Formula, Space group, Case, Method, Result
trigonal WMoCAl, P3m1, on the lattice of WMoCSi, PBEsol, "electronic density of states near the Fermi level (within about 0.2 eV) 0.480 states/eV per atom; avg. Fermi velocity vF 3.846 10⁵ m/s; direction-averaged Drude plasma frequency 4.247 eV; ab-plane unscreened plasma frequency 4.766 eV; ħω_p,c 2.945 eV; direction-averaged ρλ 11.73 10⁻¹⁶ Ω m²"
AuCu3-type YIn3, -, at 6 GPa, PBEsol, electronic density of states near the Fermi level (within about 0.2 eV) 0.440 states/eV per atom; direction-averaged Drude plasma frequency 6.532 eV; direction-averaged ρλ 10.61 10⁻¹⁶ Ω m²